ordered Zr0.5Ti0.5S2 (Imma); HSE (remark: doubtful: it includes the strain energy of another functional's geometry); mixing energy relative to TiS2 and ZrS2 in the Fd-3m structure 13.30 meV per atom
ordered Zr0.75Ti0.25S2 (R-3m); GGA-PBEsol; mixing energy relative to TiS2 and ZrS2 in the Fd-3m structure 10.80 meV per atom